Computed values

## Y2NiIr3Ga4 [P-4m2]
DFT-r2SCAN results
Ga 4s orbital occupancy per atom: 1.1
EF-referenced center of mass of the occupied Ga 4s partial DOS: -7.29 eV
Ga 4p orbital occupancy per atom: 2.2
EF-referenced center of mass of the occupied Ga 4p partial DOS: -3.61 eV

## Ni2V8O15 [C2/c]
r²SCAN+U results
Ni 3d orbital occupancy per atom: 8.2
EF-referenced center of mass of the occupied Ni 3d partial DOS: -4.02 eV
V 3d orbital occupancy per atom: 3.1
EF-referenced center of mass of the occupied V 3d partial DOS: -3.11 eV
O 2p orbital occupancy per atom: 5.0
EF-referenced center of mass of the occupied O 2p partial DOS: -4.86 eV

## K3Zn2F9 [P-3m1]
DFT-r2SCAN results
K 3p orbital occupancy per atom: 6.0
EF-referenced center of mass of the occupied K 3p partial DOS: -9.74 eV
Zn 3d orbital occupancy per atom: 9.7
EF-referenced center of mass of the occupied Zn 3d partial DOS: -4.70 eV
F 2p orbital occupancy per atom: 5.7
EF-referenced center of mass of the occupied F 2p partial DOS: -1.88 eV

## Pt3Ga5Ge [C2/c]
DFT-r2SCAN results
Ge 4s orbital occupancy per atom: 1.4
EF-referenced center of mass of the occupied Ge 4s partial DOS: -8.87 eV
Ge 4p orbital occupancy per atom: 2.6
EF-referenced center of mass of the occupied Ge 4p partial DOS: -3.95 eV

## La2RhSi [P21/m]
DFT-r2SCAN results
Si 3p orbital occupancy per atom: 2.9
EF-referenced center of mass of the occupied Si 3p partial DOS: -2.38 eV

## CoCuSb2 [P-3m1]
DFT-r2SCAN results
Sb 5p orbital occupancy per atom: 3.5
EF-referenced center of mass of the occupied Sb 5p partial DOS: -3.79 eV

## BaZn2Bi2 [Pnma]
r²SCAN+rVV10 results
Ba 5p orbital occupancy per atom: 6.0
EF-referenced center of mass of the occupied Ba 5p partial DOS: -14.39 eV
Zn 3d orbital occupancy per atom: 10
EF-referenced center of mass of the occupied Zn 3d partial DOS: -7.78 eV
Bi 6s orbital occupancy per atom: 1.9
EF-referenced center of mass of the occupied Bi 6s partial DOS: -11.24 eV

## La2Ni2Ga [Immm]
DFT-r2SCAN results
Ga 4s orbital occupancy per atom: 1.2
EF-referenced center of mass of the occupied Ga 4s partial DOS: -6.57 eV
Ga 4p orbital occupancy per atom: 2.3
EF-referenced center of mass of the occupied Ga 4p partial DOS: -2.15 eV